RPBE + transition-state theory with a kT/h prefactor run on a Si dangling bond (backed by two Si and one O) near the interface of HfSiO4 on Si(001), 0.7 Å into the Si from interface 1, the upper (001) face of Si against HfSiO4, total charge 0, reaction: Si-H + HCl → Si-Cl + H2 (remark: one path at one site in one model; not checked against measurements) finished: log10 of the zero-point-corrected forward rate per second (at 125 °C) = 6.1, log10 of the zero-point-corrected forward rate per second (at 400 °C) = 9.1